Formula & System & Method & Remark & Result \\
\hline
SH/H-terminated Ge(100)-(2×1), one SH and one H per dimer, with the SH groups all on one side of the row & etch step (*Ge)2(*GeH)Ge(SH) + HF(g) + HF(g) → (*Ge)2(*GeH)GeF + HF(g) + H2S(g) (HF replacing SH, with a second HF as the proton's relay), site Ge starting with bonds to S at 2.26 Å and to Ge at 2.45, 2.46, 2.50 Å, 1.28 nm² cell & transition-state theory on ωB97M-V//r2SCAN+rVV10 & r2SCAN+rVV10 missed its lab check on barriers & log10 of the surface reaction rate constant in s⁻¹ at 25 °C, from the adsorbed state -6.2; log10 of the surface reaction rate constant in s⁻¹ at 250 °C, from the adsorbed state 1.6; log10 of the surface reaction rate constant in s⁻¹ at 600 °C, from the adsorbed state 5.8 \\
α-quartz SiO2(10-10) with 7.6 vicinal silanols per nm² & etch step (*O)3SiF + HF(g) + HF(g) → (*O)2SiF2 + *OH + HF(g) (HF breaking the Si-O back bond, with a second HF as the proton's relay), periodic slab with a lateral area of 1.31 nm² & transition-state theory on HSE06-D3(BJ)//r2SCAN+rVV10 & r2SCAN+rVV10 missed its lab check on barriers; a lower path may exist; the reference surface relaxed to a lower form & log10 k (k in s⁻¹, reaction from the adsorbed state, 25 °C) -27.1; log10 k (k in s⁻¹, reaction from the adsorbed state, 250 °C) -10.5; log10 k (k in s⁻¹, reaction from the adsorbed state, 600 °C) -1.7 \\
clean Si(001)-2×1 & reaction PH2C(CH3)3(g) → PHC(CH3)3* + H* (dissociative adsorption) at facing atoms of two dimer rows (bare Si and bare Si), 2.36 nm² cell & transition-state theory on HSE06-D3(BJ)//r2SCAN+rVV10 & r2SCAN+rVV10 missed its lab check on barriers; a state with two lone dangling bonds may have a lower, spin-polarized form & log10 of the surface reaction rate constant in s⁻¹, starting from the adsorbed state, at 400 °C 8.4; log10 of the surface reaction rate constant in s⁻¹, starting from the adsorbed state, at 600 °C 9.5; log10 of the surface reaction rate constant in s⁻¹, starting from the adsorbed state, at 800 °C 10.2; log10 of the surface reaction rate constant in s⁻¹, starting from the adsorbed state, at 1000 °C 10.7 \\
(0001) surface of β-Si3N4 terminated by NH2 (6.0 nm⁻²) and NH (6.0 nm⁻²) & etch step (*N)2(*NH)SiF + HF(g) + MeOH(g) → (*N)2SiF2···*NH2 + CH3OH(g) (HF adding across the Si-N back bond (to *NH), with MeOH as the proton's relay), periodic slab with a lateral area of 1.50 nm² & transition-state theory on r2SCAN+rVV10 & this method missed its lab check on barriers; a higher saddle may lie on the way; the products lie above the transition state & log10 k (k in s⁻¹, reaction from the adsorbed state, 25 °C) -9.2; log10 k (k in s⁻¹, reaction from the adsorbed state, 250 °C) -0.1; log10 k (k in s⁻¹, reaction from the adsorbed state, 600 °C) 4.7 \\